DFT results

Task: estimate the GGA-PBE result for the (100) facet of ordered Mg0.5Zn0.5O (Pmmn) (7.6 Å film).
Answer: average nearest-neighbor distance 2.060 Å, slab thickness d between the centres of the outermost atoms 6.100 Å and shortest interatomic distance 2.003 Å

Q: What does GGA-PBE give for a neutral vacant Y site (VY) (site 2 of 2) in C-type Y2O3 (40-atom cell, O-rich)?
A: The formation energy is 4.46 eV.

Q: What does LDA give for Pr2Co2I (P6_3/mmc)?
A: The magnetization M is 0.00 Bohr magnetons per atom.

Q: What does HSE give for the (010) facet of Ge2N2O (Cmc2_1) (11.7 Å film)?
A: The computed smallest valence-to-conduction band gap at the same k-point is 3.043 eV.

Task: estimate the GGA-PBE result for CdHgZnS3 (Cm).
Answer: shortest interatomic distance 2.353 Å

Task: estimate the GGA-PBEsol result for O-site Cl (ClO) (next to 2 Ga and 1 Lu) in LuYGa2O6 (Imm2) (8.33% Cl).
Answer: computed largest eigenvalue gap in the neighborhood of the Fermi level 2.544 eV and computed occupied-unoccupied gap 0.000 eV

Q: What does PBE+D3(BJ) give for N substituting for S (site 2 of 6) in TaMo3S6Se2 (Pm) (1 in 12) (remark: doubtful)?
A: The DOS near E_F (about ±0.4 eV) is 0.253 states/eV per atom.

Q: What does LDA give for Ca3SnTe4 (Pm-3m)?
A: The harmonic average of the effective mass of holes over crystal directions is 0.046 m₀, the VRH shear modulus G is 26.36 GPa, the VRH-averaged elastic modulus E is 66.37 GPa, the polycrystalline Poisson's ratio ν (Hill average) is 0.259, the speed of sound (longitudinal, polycrystalline) is 4.000 km/s and the transverse wave speed c_T in a polycrystalline solid is 2.281 km/s.

Task: estimate the GGA-PBE result for the (100) facet of RuSeTe (Pmn2_1) (9.8 Å film) (remark: doubtful: the gap is so narrow that the bands may be crossed or inverted).
Answer: computed smallest valence-to-conduction band gap at the same k-point 0.175 eV

Task: estimate the GGA-PBE result for the (001) facet of rock-salt YO (14.5 Å film).
Answer: work function 3.08 eV

Q: What does PW91 give for the (100) facet of LaAu2Si2 (I4/mmm) (6.6 Å film)?
A: The DOS near E_F (about ±0.2 eV) is 0.518 states/eV per atom.

Task: estimate the GGA-PBEsol result for the (110) facet of HfWFe2 (P4/mmm) (8.5 Å film) (remark: doubtful).
Answer: computed band gap 0.00 eV

Q: What does LDA give for a neutral Tl-on-Cl antisite defect (TlCl) (next to 3 Na and 3 Tl) in Na4TlCl4Br (R-3m) (30-atom cell)?
A: The computed largest eigenvalue gap in the neighborhood of the Fermi level is 2.019 eV and the computed occupied-unoccupied gap is 0.000 eV.

Q: What does SevenNet-l3i5 (machine-learned potential) give for the neutral Cu interstitial (Cu_{i}) in ceria (CeO2) (24-atom cell, Ce-rich)?
A: The formation energy is 2.91 eV.

Q: What does PET-MAD-S 1.6 (machine-learned potential) give for TaNbW12 (Cmmm)?
A: The formation energy is -0.03 eV/atom.

Q: What does LDA give for a neutral Ge-on-Pd antisite in Heusler LiPd2Ge (Fm-3m) (32-atom cell, from the pure elements) (remark: doubtful: it includes the strain energy of another functional's geometry)?
A: The formation energy is 0.97 eV.

Q: What does GGA-PBE give for ordered Sn0.4Ge0.6 (C2/m)?
A: The formation energy is 0.03 eV/atom.

Q: What does r²SCAN give for the (110) facet of rock-salt SrO (Fm-3m) (7.2 Å film)?
A: The CBM depth below vacuum is 0.97 eV.
Experimentally, SrO (Fm-3m) has an electron affinity of 1 eV.

Q: What does r²SCAN give for a neutral Li-on-Ta antisite defect (LiTa) in Li2TaNbO6 (R3) (40-atom cell)?
A: The average outward displacement of the defect's nearest neighbors is 0.077 Å and the greatest distance moved by any host atom is 0.160 Å.

Task: estimate the PBE+D3(BJ) result for Zr3TiSe8 (Pmm2).
Answer: cell volume per atom 25.0 Å^3/atom

Task: estimate the r²SCAN result for the neutral N self-interstitial (N_{i}) in Sc2InN3 (P-3m1) (under +3% of biaxial strain in the (0001) plane ({111} on the underlying cubic axes), 24-atom cell, from the pure elements).
Answer: formation energy 3.32 eV

Task: estimate the GGA-PBE result for the (11-20) facet of ordered HgSe0.5Te0.5 (R3m) (9.0 Å film) (remark: doubtful: it includes the strain energy of another functional's geometry).
Answer: γ_surf 0.08 J/m^2

Q: What does GGA-PBE give for the (0001) facet of epsilon-Fe (5.7 Å film) (remark: doubtful)?
A: The work function is 5.08 eV.
Experimentally, Fe (Im-3m) has a work function of 4.81 eV.

Task: estimate the PBE+D3(BJ) result for an isolated sheet of CuSnO2 (P4mm) (3 layers) (remark: doubtful).
Answer: cleaving energy 0.44 J/m^2